Simulation summary

Q: What does DFT-r2SCAN give for a neutral S vacancy in KVS2O8 (R-3) (36-atom cell) (remark: doubtful: the moment doesn't fit the electron count, so bands are partly filled on this k-mesh)?
A: The net spin magnetisation per cell is 3.034 μ_B and the largest atomic spin magnetic moment is 1.446 μ_B.

Task: estimate the DFT-PBEsol result for C at the N position (C_N) (next to 1 Mg, 2 Sc and 1 Sn) in magnesium scandium tin nitride MgScSnN3 (Cc, no. 9) (1 in 24).
Answer: net spin magnetisation per cell 1 μ_B and largest atomic spin magnetic moment 0.440 μ_B